First-principles data

Formula	Space group	Functional	44 component of the elastic stiffness tensor in Voigt notation [GPa]	55 component of the elastic stiffness tensor in Voigt notation [GPa]	66 component of the elastic stiffness tensor in Voigt notation [GPa]
F9 Na1 Np2	#62	r2SCAN	27.4	46.1	13.4